Na7O2Cl3 (space group No. 139) by HSE06 -> calculated band gap 3.6 eV